Crystal, System, Theory, Remark, "lg(r_net / s⁻¹) per site, competing pathways excluded, T = 150 °C", "lg(r_net / s⁻¹) per site, competing pathways excluded, T = 250 °C", "lg(r_net / s⁻¹) per site, competing pathways excluded, T = 350 °C"
amorphous SiO₂ with 4.1 OH/nm², "reaction O-H* + AlMe2(OiPr) → O-AlMe2* + iPrOH (AlMe2(OiPr) = isopropoxodimethylaluminium) at a full inhibitor layer of bis(dimethylamino)dimethylsilane (bound by SiMe2(NMe2)2 + H* → SiC4H12N* + C2H7N; 2.1 per nm²), less one molecule per cell,, 1.45 nm² cell, gas at 10 Pa", transition-state theory on optB88-vdW//r²SCAN+rVV10, not checked against measurements; one patch of a glass that a learned potential made; the reference layer relaxed to a lower form; the slab has a lower form; with estimated vibrations, 1.6, 4.0, 4.1